Computed values

## LaMgPd2Si2 [P-3m1]
r2SCAN meta-GGA results
mean Bader charge (La): 1.57 e
mean Bader charge (Mg): 1.62 e
mean Bader charge (Pd): -1.21 e
mean Bader charge (Si): -0.38 e

## Ba2Pd2Ag [C2/c]
r2SCAN meta-GGA results
plasma frequency: 2.53 eV
rms Fermi velocity: 4.26 ×10⁵ m/s
resistivity times mean free path: 35.0 ×10⁻¹⁶ Ω m²
lowest plasma frequency: 1.95 eV
highest plasma frequency: 3.14 eV
resistivity times mean free path along best axis: 25.4 ×10⁻¹⁶ Ω m²